Calculated properties

hybrid DFT (HSE06) run on o-HfO2 in No. 29, hafnium-site silicon complexed with oxygen-site nitrogen, charge 0, spin 1/2, on the O site with 3 Hf at a mean 2.10 Å, about C1 symmetry, nucleus: O with 4 Hf at 2.11 to 2.27 Å, 2.88 Å from the atom with the most spin (remark: this charge is never the stable one; the electron may be partly the host's own) finished: p-projected spin magnetization within the atom's PAW sphere = 0.013 electrons
hybrid DFT (HSE06) run on α-quartz SiO2 in P3221, Mg on Si's site next to interstitial Cu, charge +2, spin 3/2, about C1 symmetry, nucleus: O with 1 Si at 1.68 Å and 1 Mg at 1.93 Å, 3.18 Å from the atom with the most spin finished: p-projected spin magnetization within the atom's PAW sphere = 0.672 electrons
hybrid DFT (HSE06) run on alpha-Al2O3, aluminum-site lanthanum complexed with aluminum-site calcium, charge 0, spin 1/2, about C1 symmetry, nucleus: O with 3 Al at 1.86 to 1.96 Å and 1 Ca at 2.47 Å, with the most spin finished: p-projected spin magnetization within the atom's PAW sphere = 0.409 electrons
hybrid DFT (HSE06) run on β-Ga2O3, gallium-site tin complexed with oxygen-site carbon, charge 0, spin 1/2, on the Ga site with 6 O at a mean 2.00 Å and the O site with 3 Ga at a mean 1.87 Å, about Cs symmetry, nucleus: O with 3 Ga at 1.84 to 1.96 Å, 2.75 Å from the atom with the most spin (remark: this charge is never the stable one) finished: p-projected spin magnetization within the atom's PAW sphere = 0.035 electrons
hybrid DFT (HSE06) run on monoclinic ZrO2 in P21/c, Fe on Zr's site, charge -2, spin 2, about C1 symmetry, nucleus: O with 2 Zr at 1.99 to 2.07 Å and 1 Fe at 2.11 Å, 2.11 Å from the atom with the most spin finished: p-projected spin magnetization within the atom's PAW sphere = 0.021 electrons
hybrid DFT (HSE06) run on h-BN, interstitial hydrogen complexed with boron-site magnesium, at the measured lattice, charge -1, spin 1/2, about Cs symmetry, nucleus: N with 1 H at 1.02 Å, 2 B at 1.44 Å and 1 Mg at 2.17 Å, 3.69 Å from the atom with the most spin (remark: this charge is never the stable one) finished: p-projected spin magnetization within the atom's PAW sphere = 0.016 electrons
hybrid DFT (HSE06) run on β-Si3N4, silicon-site silver, charge +1, spin 2, about Cs symmetry, nucleus: N with 2 Si at 1.69 to 1.71 Å and 1 Ag at 2.02 Å, 3.35 Å from the atom with the most spin, mean of 2 alike (remark: the ground state is unsure) finished: p-projected spin magnetization within the atom's PAW sphere = 0.392 electrons
hybrid DFT (HSE06) run on wurtzite GaN in P63mc, Ge on Ga's site next to Li on Ga's site, charge +1, spin 1, about C1 symmetry, nucleus: N with 3 Ga at 1.94 to 1.95 Å and 1 Li at 2.33 Å, with the most spin finished: p-projected spin magnetization within the atom's PAW sphere = 0.508 electrons
hybrid DFT (HSE06) run on sinoite (Si2N2O), oxygen on the nitrogen site complexed with nitrogen on the oxygen site, charge -1, spin 1/2, about C1 symmetry, nucleus: N with 3 Si at 1.73 to 1.74 Å, 2.69 Å from the atom with the most spin (remark: this charge is never the stable one) finished: p-projected spin magnetization within the atom's PAW sphere = 0.028 electrons
hybrid DFT (HSE06) run on HfZrO4 in Pc, Sc on Hf's site next to interstitial H, polar orthorhombic phase, Hf and Zr in alternate (001) planes, charge +1, spin 1/2, about C1 symmetry, nucleus: O with 2 Zr at 2.04 to 2.14 Å and 1 Hf at 2.15 Å, 2.77 Å from the atom with the most spin finished: p-projected spin magnetization within the atom's PAW sphere = 0.021 electrons
hybrid DFT (HSE06) run on tetragonal GeO2, germanium-site copper, charge 0, spin 3/2, about Cs symmetry, nucleus: O with 2 Ge at 1.84 to 1.86 Å and 1 Cu at 1.93 Å, 1.93 Å from the atom with the most spin finished: p-projected spin magnetization within the atom's PAW sphere = 0.131 electrons
hybrid DFT (HSE06) run on A-type La2O3, interstitial hydrogen complexed with lanthanum-site germanium, charge +1, spin 1/2, about Cs symmetry, nucleus: O with 1 H at 0.98 Å and 5 La at 2.58 to 2.85 Å, 3.28 Å from the atom with the most spin (remark: this charge is never the stable one) finished: p-projected spin magnetization within the atom's PAW sphere = 0.016 electrons
hybrid DFT (HSE06) run on InGaZnO4 in No. 10, gallium-site technetium, Ga and Zn ordered in rows, charge 0, spin 2, about Cs symmetry, nucleus: O with 2 Zn at 1.94 to 1.95 Å, 1 Ga at 2.02 Å and 1 Tc at 2.20 Å, 2.2 Å from the atom with the most spin finished: p-projected spin magnetization within the atom's PAW sphere = 0.093 electrons
hybrid DFT (HSE06) run on rock-salt MgO, magnesium vacancy complexed with magnesium-site titanium, charge +1, spin 1/2, about Cs symmetry, nucleus: O with 5 Mg at 2.12 to 2.23 Å, with the most spin (remark: HSE06, which gave the structure, may spread the hole too far) finished: p-projected spin magnetization within the atom's PAW sphere = 0.619 electrons
hybrid DFT (HSE06) run on wurtzite AlN in P63mc, Cr on Al's site, charge -1, spin 2, about C3v symmetry, nucleus: N with 3 Al at 1.83 to 1.85 Å and 1 Cr at 2.07 Å, 2.07 Å from the atom with the most spin, mean of 3 alike finished: p-projected spin magnetization within the atom's PAW sphere = 0.005 electrons
hybrid DFT (HSE06) run on cubic Y2O3, yttrium vacancy complexed with oxygen-site nitrogen, charge +1, spin 1/2, on the Y site with 6 O at a mean 2.28 Å, about C1 symmetry, nucleus: O with 1 N at 1.36 Å and 3 Y at 2.43 to 2.74 Å, 1.36 Å from the atom with the most spin, mean of 2 alike finished: p-projected spin magnetization within the atom's PAW sphere = 0.107 electrons
hybrid DFT (HSE06) run on zircon (ZrSiO4), zirconium-site yttrium complexed with zirconium-site yttrium, charge -1, spin 1/2, about Cs symmetry, nucleus: O with 1 Si at 1.62 Å, 1 Zr at 2.11 Å and 1 Y at 2.39 Å, 2.85 Å from the atom with the most spin, mean of 2 alike finished: p-projected spin magnetization within the atom's PAW sphere = 0.021 electrons
hybrid DFT (HSE06) run on anatase TiO2 in No. 141, titanium-site cobalt, charge -1, spin 2, about Cs symmetry, nucleus: O with 2 Ti at 1.87 to 1.88 Å and 1 Co at 2.09 Å, 2.09 Å from the atom with the most spin finished: p-projected spin magnetization within the atom's PAW sphere = 0.078 electrons